{"compound": "In3Al2GaSb6", "space_group": "P31m", "method": "mBJ", "calculated band gap [eV]": 0.69}
{"compound": "PdNi2Sn", "space_group": "P4/mmm", "system": "In substituting for Sn, 12.5% In", "method": "DFT (r2SCAN)", "density of states within about 0.4 eV of the Fermi energy [states/eV per atom]": 0.805}
{"compound": "C2 Ca1 Ru2", "space_group": "I4/mmm", "system": "(100) face, 7.5 Å thick layer", "method": "DFT (r2SCAN)", "work function Φ [eV]": 4.44}
{"compound": "Ca1 P4", "space_group": "P21/c", "system": "(010) face, 12.9 Å thick layer", "method": "vdW-DF3-opt2", "ionization potential [eV]": 4.58}
{"compound": "ordered SrS0.25Se0.75", "space_group": "P2/c", "method": "hybrid DFT (HSE06)", "calculated largest gap near E_F [eV]": 3.139, "calculated E_LUMO − E_HOMO [eV]": 3.139}
{"compound": "In4Ga2Te3Se3", "space_group": "P3m1", "method": "HSE06+D3(BJ)", "calculated largest gap near E_F [eV]": 0.956, "calculated E_LUMO − E_HOMO [eV]": 0.956}
{"compound": "Cd4 Mg3 Se2 Te5", "space_group": "P1", "method": "AM05", "calculated largest gap near E_F [eV]": 1.254, "calculated E_LUMO − E_HOMO [eV]": 1.254}
{"compound": "Al4 Ga3 Sr2 Zn1", "space_group": "P-4m2", "system": "Hg-on-Ga substitution (4-fold site), 1 out of 12", "method": "TM", "density of states within about 0.4 eV of the Fermi energy [states/eV per atom]": 0.268}
{"compound": "ScHfZr2", "space_group": "Pnma", "method": "DFT (PBEsol)", "Debye characteristic temperature from elastic data [K]": 299.4}
{"compound": "Al1 As2 B2 P1", "space_group": "Imm2", "system": "(100) face, 8.8 Å thick layer", "method": "DFT-LDA", "ionization potential [eV]": 5.48}
{"compound": "Nb5 Se4", "space_group": "I4/m", "system": "Zr-on-Nb substitution (12-fold site), 1 out of 15", "method": "r2SCAN+SOC", "density of states within about 0.4 eV of the Fermi energy [states/eV per atom]": 0.527}
{"compound": "Ni2 Sn1 Tb2", "space_group": "P4/mbm", "method": "DFT (r2SCAN)", "total magnetic moment per atom [μB/atom]": 2.48}
{"compound": "Br5 Cs2 I1 Th1", "space_group": "I4mm", "system": "neutral I on the Br site (5-fold site), 36-atom host supercell", "method": "DD-RSH-CAM", "calculated largest gap near E_F [eV]": 6.323, "calculated E_LUMO − E_HOMO [eV]": 6.323}
{"compound": "Sb4 Se7 Sn1", "space_group": "P-3m1", "system": "Li-on-Sn substitution, 1 out of 4", "method": "hybrid DFT (HSE06)", "calculated largest gap near E_F [eV]": 0.305, "calculated E_LUMO − E_HOMO [eV]": 0.000}
{"compound": "Ga2 N8 Si3 Zn3", "space_group": "Cmm2", "system": "neutral Zn on the Ga site (next to 2 N), 32-atom host supercell", "method": "r2SCAN+D4", "remark": "doubtful", "calculated largest gap near E_F [eV]": 0.894}
{"compound": "Cu4 Nb1 Rh1", "space_group": "F-43m", "system": "neutral Cu vacancy, 24-atom cell, chemical potentials of the pure elements", "method": "DFT (r2SCAN)", "E_form [eV]": 0.91}